orthorhombic Cu6 In1 Si1 (space group Pmm2, orthorhombic) by PBEsol → electronic density of states near the Fermi level (within about 0.4 eV) 0.288 states/eV per atom
rhombohedral Al3 Pd1 Zr2 (space group R-3m, rhombohedral), Nb(Zr) center, 1 out of 8 by optB88-vdW → electronic density of states near the Fermi level (within about 0.4 eV) 0.850 states/eV per atom
WC-type ZrTe, Sc(Zr) center, 1 out of 18 by PBEsol → electronic density of states near the Fermi level (within about 0.4 eV) 0.341 states/eV per atom
tetragonal Ba1 Sr3 Zn2 (space group P4mm, tetragonal), Zr(Sr) center (13-fold site), 1 out of 12 by HSEsol → electronic density of states near the Fermi level (within about 0.4 eV) 0.688 states/eV per atom
tetragonal Al3 Ga1 La2 Zn4 (space group P-4m2, tetragonal), Zn(La) (q = 0) center, 30-atom supercell by r2SCAN → electronic density of states near the Fermi level (within about 0.4 eV) 0.309 states/eV per atom
tetragonal Ca2 Ga3 In1 Zn4 (space group P-4m2, tetragonal), Vac(Zn) (q = 0) center (site 1 of 3), 30-atom supercell by PBEsol → electronic density of states near the Fermi level (within about 0.4 eV) 0.366 states/eV per atom
monoclinic Au8 Ca1 Pt4 (space group C2/m, monoclinic), Auᵢ (q = 0) center, 26-atom supercell by HSE06 → electronic density of states near the Fermi level (within about 0.4 eV) 0.308 states/eV per atom
cubic Cu1 Pt7 (space group Fm-3m, cubic) by LDA → electronic density of states near the Fermi level (within about 0.4 eV) 1.165 states/eV per atom